First-principles data

1. CsRbHOCl (P1): HSE calculated electronic band gap 4.80 eV
2. TiVW2 (F-43m): WC V/N 15.1 Å³/atom
3. Sn3S4Se2 (C2/m), -4.5% uniaxial deformation along [010], cell otherwise fixed: HSE06+D3(BJ) lowest optical-branch frequency at the BZ center (negative for an imaginary mode) 49.91 cm-1
4. HgCdSSe (R3m): N12-SX V/N 27.4 Å³/atom